Computed values

## Mn₅Fe₂O₈ (manganese iron oxide) (I-4m2)
r²SCAN+U results
V/N: 13 Å3/atom

## LuPt₆AgB₂ (lutetium platinum silver boride) (P6/mmm)
r²SCAN results
net magnetization: 0.0 Bohr magnetons per atom

## YFeSi₂ (yttrium iron silicide) (Cmcm), NSP calculation
r²SCAN results
ΔH_f: -0.6 eV per atom

## LuHfNbO₆ (lutetium hafnium niobium oxide) (Cm)
GW (G0W0 from r²SCAN) results
calculated VBM–CBM gap: 4.5 eV

## BiAlO₄ (bismuth aluminum oxide) (I4₁md)
r²SCAN results
bulk modulus B: 180 GPa

## Cs2CuVS4 (C2/c)
r²SCAN+rVV10 results
ΔH_f: -1.3 eV per atom

## YWC₂ (yttrium tungsten carbide) (Pnma), (102) slab
r²SCAN results
specific surface energy: 1.9 J/m2

## RbCdAs (rubidium cadmium arsenide) (P4/nmm)
HSEsol results
calculated VBM–CBM gap: 0.7 eV

## DyIr₃B₂ (dysprosium iridium boride) (P6/mmm)
GGA-PBE results
theoretical density: 15.55 g/cm³
formation energy with respect to competing phases: -32 meV atom⁻¹
DOS at E_F: 0.30 per eV per atom

## OsBe2B2 (Pa-3)
GGA-PBE results
theoretical density: 8.61 g/cm³
formation energy with respect to competing phases: 479 meV atom⁻¹
cohesive energy (E_coh): 5.40 eV per atom
DOS at E_F: 0.54 per eV per atom

## Mg₃TeSeS (Cc)
r²SCAN+rVV10 results
net magnetization: 0.0 Bohr magnetons per atom

## Li₂CaSc₂O₅ (lithium calcium scandium oxide) (Cm)
HSE results
V/N: 11 Å3/atom

## LiCr5S8 (F-43m)
r²SCAN results
ΔH_f: -1.1 eV per atom

## FrCs₂AgAt₄ (Cm)
r²SCAN+rVV10 results
V/N: 49 Å3/atom

## BaTaO₂N (Pmma), NSP calculation
GGA-PBE results
theoretical density: 8.57 g/cm³
cohesive energy (E_coh): 6.67 eV per atom

## CaBeSiO₄ (P1)
r²SCAN results
net magnetization: 0.0 Bohr magnetons per atom

## SrMnAs₂ (strontium manganese arsenide) (P2₁/m)
r²SCAN results
site magnetic moment (max.): 3.91 μB
spontaneous magnetization: 0.00 T
absolute value of the spin polarization at E_F: 0.0 %
energy gain of the FM state over the most stable alternative spin configuration: -477 meV per magnetic atom

## rocksalt SnSe (Fm-3m)
r²SCAN results
theoretical density: 6.03 g/cm³
formation energy with respect to competing phases: 45 meV atom⁻¹
cohesive energy (E_coh): 3.30 eV per atom
DOS at E_F: 0.01 per eV per atom
experiment: SnSe (Pnma): cohesive energy = 619 kJ/mol (heats of formation); SnSe (orthorhombic, Pnma): density = 6.18 g/cm³

## NaLiCdSe₂ (sodium lithium cadmium selenide) (P3m1)
r²SCANh results
V/N: 23 Å3/atom

## BaLu₂F₈ (barium lutetium fluoride) (C2/m)
r²SCAN results
theoretical density: 7.15 g/cm³
formation energy with respect to competing phases: -17 meV atom⁻¹
cohesive energy (E_coh): 5.99 eV per atom

## Mn3Ti5O12 (P1)
r²SCAN+U results
site magnetic moment (max.): 4.14 μB
spontaneous magnetization: 0.16 T
energy gain of the FM state over the most stable alternative spin configuration: -22 meV per magnetic atom

## CoNi₁₄In₇ intermetallic (Amm2), compare: mixture
DFT-LDA results
volume V calculated within the local density approximation (LDA): 13.16 Å3/atom
LDA-calculated formation enthalpy ΔH_f at 0 K: -0.117 eV per atom
largest atomic magnetic moment in the local density approximation: 1.09 μB

## NaLiFe₂O₄ (sodium lithium iron oxide) (Cm)
r²SCAN+U results
site magnetic moment (max.): 4.00 μB
spontaneous magnetization: 0.00 T
energy gain of the FM state over the most stable alternative spin configuration: -1 meV per magnetic atom

## Li₂MnF₄ (lithium manganese fluoride) (P2)
a learned potential, which relaxed it where DFT didn't results
equilibrium volume predicted by a machine-learned interatomic potential: 10.56 Å3/atom
formation energy E_f from a purely MLIP-based relaxation: -3.055 eV per atom
energy above hull after MLIP-only relaxation: 66 meV atom⁻¹